First-principles data

compound; space group; system; method; result
SrMg2P2O8; P-3; at 300 K; DFT (r2SCAN); "lattice thermal conductivity 2.3 W/(m K); isotopically pure lattice thermal conductivity 2.3 W/(m K); lattice thermal conductivity in 100 nm grains 2.0 W/(m K); lattice thermal diffusivity 1.2 mm²/s; heat capacity weighted anharmonic linewidth percent of frequency 2.9"
Be2BO3F; R-3c; at 600 K; DFT (r2SCAN); "lattice thermal conductivity (a) 7.5 W/(m K); lattice thermal conductivity (b) 7.5 W/(m K); lattice thermal conductivity (c) 5.9 W/(m K)"